Calculated properties

Ba₃TiZr₂O₉ (space group P3̄m1)
functional: HSE06 hybrid DFT
E_f: -3.35 eV atom⁻¹

Al3As2Sb (space group I-4m2), -3% biaxial strain in the (001) plane
functional: DFT (PBEsol)
energy relative to the unstrained structure: 14.54 meV atom⁻¹
⟨σ∥⟩ (tension positive): -3.220 GPa

Cd₂SeTe (space group R3m), under uniaxial strain of +1% in the [0001] direction
functional: DFT (PBEsol)
V/N: 31.4 Å³ per atom

Sn₆S₅Te (space group C2/m)
functional: DFT (PBEsol)
E_f: -0.42 eV atom⁻¹

In7Sn2 (space group P-31m)
functional: AM05
remark: doubtful
DOS within ~0.2 eV of EF: 0.451 states/eV per atom

RbNaLiAs (space group R3m)
functional: DFT (PBEsol)
V/N: 29.8 Å³ per atom

CsRbHg2Bi2 (space group P4mm)
functional: optB88-vdW
remark: doubtful: it includes the strain energy of another functional's geometry
E_f: -0.29 eV atom⁻¹

Ba₂AgAuO₄ (space group C2/m), shear strain of +3.38% between the [100] and [001] directions
functional: rev-vdW-DF2
calculated lowest direct bandgap: 0.822 eV

BeAg₂TiSe₄ (space group I4̄), at 3 gigapascals
functional: r2SCAN meta-GGA
cell parameter a: 5.776 Å
lattice constant c: 10.69 Å
density ρ: 5.479 g cm⁻³
mean nearest-neighbour (NN) spacing: 2.326 Å
shortest Se–neighbor distance in the first coordination shell: 2.201 Å
longest Se–X distance (X = first-shell neighbor): 2.622 Å

ScAu₂Sn (space group I4/mmm)
functional: DFT-LDA
calculated Eg: 0.00 eV

B₂NP (space group R3m), +4.5% equibiaxial strain in (101̄0)
functional: GW (G0W0@HSE06)
calculated Eg: 0.98 eV

4H-ZnS (space group P6₃mc), under uniaxial strain of -2% in the [112̄0] direction
functional: PET-MAD-S 1.6 (machine-learned potential)
energy relative to the unstrained structure: 2.481 meV atom⁻¹
σ (uniaxial, tension positive): -1.987 GPa

V₂Os (space group P3̄m1)
functional: DFT (PBEsol)
incompressibility: 285 GPa

HfZrIn (space group P6₃/mmc)
functional: HSE06 hybrid DFT
E_f: -0.23 eV atom⁻¹

LuBiO₄ (space group P2/c)
functional: HSE06 hybrid DFT
calculated lowest direct bandgap: 2.079 eV
hole conductivity effective mass (directional harmonic mean): 1.973 m_0

Ba3PtO4 (space group I4/mmm), +1% biaxial strain in the (001) plane, other dimensions held
functional: HSE06 hybrid DFT
min. optical phonon freq. at Γ (imag. as negative): 24.28 cm^-1

KIO₃ (space group Pmn2₁)
functional: HSE06 hybrid DFT
density ρ: 3.883 g cm⁻³
mean nearest-neighbour (NN) spacing: 2.025 Å
cell parameter a: 6.252 Å
unit-cell parameter b: 4.484 Å
lattice constant c: 6.529 Å
average distance from the K site to its 12 nearest neighbors: 3.233 Å
observed: KIO3 (P1): density 3930 kg/m³ (305 K)

InMoO₄F (space group C2/m)
functional: DFT (PBEsol)
calculated lowest direct bandgap: 3.967 eV

ZnTa₂N₄ (space group Fd3̄m)
functional: v2-sregTM
hole conductivity effective mass (directional harmonic mean): 0.284 m_0

ZnYAl₄ (space group P3̄m1), constrained to the MgYAl₄ lattice
functional: DFT (PBEsol)
DOS within ~0.4 eV of EF: 0.474 states/eV per atom

Cs₄Ba₃SrAs₂Sb₂ (space group Fmm2)
functional: DFT (PBEsol)
remark: doubtful
hole conductivity effective mass (directional harmonic mean): 0.909 m_0

TiVMo₂N₂ (space group Imm2)
functional: HSE06 hybrid DFT
V/N: 11.2 Å³ per atom

ZrPtNi₄ (space group F4̄3m), at 2.5 gigapascals
functional: DFT (PBEsol)
V/N: 12.4 Å³ per atom

PtPb₂ (space group Fm3̄m)
functional: SOGGA
V/N: 24.8 Å³ per atom